Task: estimate the PBEsol+D3(BJ) result for MgCd2S3 (Imm2) (on the lattice of MgCd2Se3).
Answer: average electron effective mass 0.15 m0

Q: What does AM05 give for Al4GaBN6 (P3m1)?
A: The average electron effective mass is 0.32 m0.

Q: What does PBE give for Hf2PbSnO6 (Amm2) (+2% biaxial strain in the (010) plane)?
A: The average electron effective mass is 0.37 m0.

Task: estimate the rVV10 result for InB2N3 (Fmm2) (on the lattice of GaB2N3).
Answer: average electron effective mass 0.55 m0